PBEsol on HSE06 geometries predicts that silicon substituting for gallium next to an indium-site vacancy in ZnGaInO4 [P2/m] (Ga and Zn ordered in rows, charge -1, spin 1/2, on the In site with 6 O at a mean 2.19 Å, about C1 symmetry, nucleus: In with 6 O at 2.09 to 2.26 Å, 2.24 Å from the atom with the most spin) has an indium-115 quadrupole coupling constant eQV_zz/h of 133 MHz and a net spin within the atom's Voronoi cell of -0.005 electrons.

r2SCAN on HSE06 geometries predicts that sulfur substituting for oxygen in bixbyite In2O3 [Ia-3] (charge +3, spin 1/2, about C1 symmetry, nucleus: In with 4 O at 2.04 to 2.11 Å and 1 S at 2.51 Å, 2.51 Å from the atom with the most spin) (remark: this charge is never the stable one) has an indium-115 quadrupole coupling constant eQV_zz/h of 467 MHz and a net spin within the atom's Voronoi cell of 0.019 electrons.